First-principles data

[DFT (PBE)] TiSi3C3Sn (P3m1, no. 156): ΔEf = 0.34 eV per atom
[r2SCAN+D4] AgAlNCl (R3m, no. 160) (remark: doubtful: it includes the strain energy of another functional's geometry): ΔEf = 0.11 eV per atom
[SevenNet-l3i5 (machine-learned potential)] La2Si2O7 (Cmc21, no. 36): ΔEf = -3.02 eV per atom
[rev-vdW-DF2] HfMoS4 (P-6m2, no. 187): ΔEf = -1.27 eV per atom
[DFT (PBE)] Lu2CrMn3 (Cmcm, no. 63): ΔEf = 0.03 eV per atom
[DFT (LDA)] B-Ta2O5 (C2/c, no. 15) (remark: doubtful: it includes the strain energy of another functional's geometry): ΔEf = -3.19 eV per atom; vs experiment: Ta2O5 (β, orthorhombic): formation enthalpy -2047.3 kJ/mol
[PET-OMAD-S (machine-learned potential)] Ta3As5 (P4/mmm, no. 123): ΔEf = -0.06 eV per atom
[DFT (PBEsol)] monoclinic HfO2: ΔEf = -3.57 eV per atom; vs experiment: formation enthalpy -1144.7 kJ/mol (monoclinic, 298 K)